First-principles data

| compound | space group | functional | result |
|---|---|---|---|
| Na2MnOsO6 | #87 | r2SCAN+U | resistivity–mean free path product along the worst axis 30.0 ×10⁻¹⁶ Ω m²; spin polarization of the current -34 % |
| Ta3Nb2W4 | #12 | r²SCAN | N(EF) 0.75 per eV per atom |